BiAlO3 (Pmm2), at 3 GPa / LAK (remark: doubtful) / density of electronic states g(E) within roughly 0.2 eV on either side of the Fermi level 0.097 states/eV per atom